## Sn3GeSe4 (space group P2/c)
GGA-PBEsol results
calculated band gap: 0.0 eV

## Fr2WOCl5 (space group I4mm), (100) surface plane, 7.1 Å film
HSE results
calculated band gap: 0.0 eV